Calculated properties

According to DFT (r2SCAN), a Pd2NiAgO6(001) slab (C2/m) (remark: may be polar) has a surface energy of 0.64 J/m2.